compound	case	method	remark	result
amorphous In-Ga oxide (In:Ga = 2:1)	O atom (neighbours Ga at 1.92 Å (which has 6 O), Ga at 1.97 Å (5 O), In at 2.06 Å (5 O); 2.52 Å from the defect) at an O vacancy (charge 0; the missing O was bonded to 2 In and 1 Ga; nearest metals Ga at 1.5 Å, In at 1.9 Å, In at 2.4 Å, In at 3.2 Å and Ga at 3.3 Å)	LAK ΔSCF on r2SCAN geometries	not checked against measurements; a learned potential made the glass	ΔBE(O 1s) relative to the O mean in the defect-free film -0.37 eV
a-InGaZnO (In:Ga:Zn = 1:2:1)	O atom (neighbours Ga at 1.82 Å (which has 4 O), Ga at 1.94 Å (5 O), In at 2.05 Å (5 O)), non-defective cell, melt-quench realization 7	r2SCAN ΔSCF	not checked against measurements; a learned potential made the glass	ΔBE(O 1s) relative to the O mean in the defect-free film -0.14 eV
(010)-oriented monoclinic HfO$_{2}$ between two (001)-oriented TiN electrodes	O atom (bonded to 1 Si at 1.61 Å and 1 Hf at 2.00 Å with an angle of 141°; bonded to the added Si; 4.1 Å into the monoclinic HfO2(010) from the electrode's outer plane) at Si on Hf's site (3.1 Å into the monoclinic HfO2(010) from the electrode's outer plane) in a stack	PBEsol ΔSCF on r2SCAN geometries	atoms' shifts narrowly missed their lab check; one small model of the interface; the stack has a lower, rebuilt form; includes a wider rearrangement of the stack	ΔE$_{B}$(O 1s) relative to the same atom in the defect-free system 1.26 eV; contribution of initial-state effects to the oxygen 1s XPS shift compared with the same atom without the defect 0.65 eV; contribution of final-state screening to the oxygen 1s XPS shift compared with the same atom without the defect 0.61 eV
InGaZnO$_{4}$ with an amorphous structure	hydroxyl's O at interstitial H (charge +1)	LAK ΔSCF on r2SCAN geometries	a learned potential made the glass; without the cell's charged background, about 0.2 eV higher per unit of positive charge; some sites aren't minima in HSE06; some sites include a lasting rearrangement of the glass	average O 1s binding energy shift of 66 sites with respect to the O average in the defect-free film 1.53 eV; minimum ΔE$_{B}$(O 1s) over 66 sites, referenced to the mean for O in the defect-free film 0.58 eV; ΔBE(O 1s) relative to the O mean in the defect-free film (max of 66 sites) 2.47 eV; mean shift in O 1s core-electron binding energy (ΔCEBE) across the 4 sites whose first coordination shell is 2 In, measured from the O average in the defect-free film 0.81 eV
zircon-type ZrSiO$_{4}$	P$_{Si}$-V$_{O}$ pair, charge +1, atom: O with 1 P at 1.60 Å and 2 Zr at 2.28 Å, 1.6 Å from the defect	PBEsol ΔSCF on r2SCAN geometries	such values missed their lab check	O 1s core-electron binding energy shift (ΔCEBE) relative to the pristine lattice 0.59 eV
amorphous InGaO_x (In/Ga = 1/2)	O atom (of a hydroxyl; neighbours Ga at 1.96 Å (which has 4 O), Ga at 2.23 Å (5 O), In at 2.38 Å (6 O); H at 0.970 Å; 0.97 Å from the defect) at an O vacancy holding two H (charge +2; as one H on metal and a hydroxyl; the missing O was bonded to 3 Ga; nearest metals Ga at 1.8 Å, Ga at 2.3 Å, Ga at 2.7 Å, Ga at 3.0 Å and Ga at 3.0 Å)	LAK ΔSCF on r2SCAN geometries	a learned potential made the glass; without the cell's charged background, about 0.2 eV higher per unit of positive charge	ΔBE(O 1s) relative to the O mean in the defect-free film 1.55 eV
a-InGaZnO (In:Ga:Zn = 5:1:3)	O atom (neighbours Ga at 1.90 Å (which has 4 O), Zn at 1.91 Å (4 O), In at 2.13 Å (6 O), Ga at 2.25 Å (5 O)), non-defective cell, melt-quench realization 6	HSE06 ΔSCF on r2SCAN geometries	not checked against measurements; a learned potential made the glass	ΔBE(O 1s) relative to the O mean in the defect-free film 0.01 eV
gaseous pentacarbonyliron (Fe(CO)5)	O atom (bonded to C; the lower in binding energy of 2 such; one of 3 alike), molecule in isolation	all-electron r2SCAN ΔSCF on r2SCAN+rVV10 geometries	-	XPS chemical shift of O 1s vs. O bonded to 2 H in H$_{2}$O(g) -0.03 eV
clean (001) face of ZrO$_{2}$ in the monoclinic phase	O atom (in ClMoO2; bonded to Mo, and to Zr of the surface; O-Mo 1.78 Å, O-surface Zr 2.14 Å) of reacted MoO2Cl2 (split into ClMoO2 (on O and Zr) and Cl (on Zr)), θ = 0.93 nm⁻²	PBEsol ΔSCF on r2SCAN+rVV10 geometries	not checked against measurements; the surface is metastable, as it has a lower form; other products may be lower	chemical shift ΔE$_{b}$ of the oxygen 1s binding energy relative to oxygen bonded to molybdenum in MoO$_{2}$Cl$_{2}$ vapour -1.67 eV
a-Al$_{2}$O$_{3}$/a-InGaZnO$_{4}$ stack	O atom (bonded to 3 In at 2.06 to 2.19 Å and 1 Zn at 2.13 Å; 3.3 Å from the defect's centre; 5.1 Å into the amorphous InGaZnO4 from the interface) at an O vacancy with added N (charge -1; 2.5 Å into the amorphous InGaZnO4 from the interface) in a stack	PBEsol ΔSCF on HSE06 geometries	atoms' shifts narrowly missed their lab check; one small model of the interface; includes a wider rearrangement of the stack	oxygen 1s binding energy minus its average over the interior of the amorphous InGaZnO$_{4}$ lacking the defect -0.15 eV; initial-state term of the O 1s XPS chemical shift, measured from the mean peak position within the amorphous InGaZnO$_{4}$ layer of the model without the defect -0.10 eV; O 1s final-state shift, referenced to the mean peak position in the interior of the pristine amorphous InGaZnO$_{4}$ -0.05 eV
clean bixbyite Y$_{2}$O$_{3}$(111) surface	O atom (bonded to H and C, and to Y of the surface) of intact adsorbed HCOOH, θ = 0.52 nm⁻²	PBEsol ΔSCF on r2SCAN+rVV10 geometries	not checked against measurements; at best metastable, as a reacted form is lower	ΔBE(O 1s) vs. O bonded to H and C in HCOOH(g) -3.33 eV
a-InGaZnO (In:Ga:Zn = 1:3:6)	O atom (neighbours Ga at 1.79 Å (which has 4 O), Zn at 1.91 Å (4 O), Zn at 1.94 Å (4 O)), non-defective cell, melt-quench realization 6	r2SCAN ΔSCF	not checked against measurements; a learned potential made the glass	ΔBE(O 1s) relative to the O mean in the defect-free film 0.11 eV